Computed values

a shorted capacitor of polar (Pca21) ZrO2 (001) between Ti-ended TiN(111) electrodes, 8 cation planes thick, rock-salt TiN strained to fit the film, abrupt single-domain model, polarization counted from cubic fluorite, polarized from bottom to top, with one O moved from the film's outermost layer into the electrode at the top interface, one per 80 Å², neutral cell
functional: r2SCAN+rVV10
remark: not checked against measurements; an electrode reconstructed; the defect may be spread over several sites
defect-to-bottom-electrode electron transfer (Bader, electrode atoms only): 0.04
electrons transferred from defect to top-electrode atoms (Bader): -0.71
Bader charge of the displaced O: -1.46 e
depth of the moved O beyond the electrode's first metal plane: 1.09 angstrom